Computed values

PtCuSn2 (No. 164)
functional: r2SCAN+rVV10
remark: doubtful: it includes the strain energy of another functional's geometry
formation energy: -0.35 eV/atom

HgZn2Pb (No. 216)
functional: DFT (PBEsol)
formation energy: 0.24 eV/atom

PdCoNi2 (No. 216)
functional: DFT (r2SCAN)
remark: doubtful: it includes the strain energy of another functional's geometry
formation energy: 0.10 eV/atom

β-bismuth niobate
functional: DFT (PBEsol)
formation energy: -2.18 eV/atom

Sn5Ge7 (No. 5)
functional: revTPSS
formation energy: 0.07 eV/atom

InB3N4 (No. 25)
functional: rev-vdW-DF2
formation energy: -0.16 eV/atom

Li2Si2O5 (lithium disilicate) (No. 37)
functional: SevenNet-l3i5 (machine-learned potential)
formation energy: -2.63 eV/atom
expt.: formation enthalpy = -602.5 kcal/mol (298 K, crystalline, from the elements)

ordered CsCl0.6Br0.4 (No. 65)
functional: rSCAN
remark: doubtful: it includes the strain energy of another functional's geometry
formation energy: -2.14 eV/atom

AsVO4 (Cmcm)
functional: DFT (PBE)
formation energy: -1.61 eV/atom

Ni12Ga3Sn (No. 123)
functional: DFT (PBE)
formation energy: -0.25 eV/atom

RuMo2Pd (No. 123)
functional: DFT (PBE)
formation energy: 0.23 eV/atom

InBN2 (No. 156)
functional: DFT (PBEsol)
formation energy: 0.02 eV/atom